HSE03 run on TiBiAl2O6 in R3, neutral O vacancy (site 2 of 2), 40-atom cell finished: total spin moment per cell = 4 Bohr magnetons, largest on-site spin moment = 0.780 Bohr magnetons